Crystal & Symmetry & Case & Method & Density of states within about 0.2 eV of the Fermi level [states/eV per atom] \\
\hline
tetragonal Mg-La-Sn compound MgLaSn & I4/mmm & (100) surface plane, film thickness 9.1 Å & SOGGA & 0.761 \\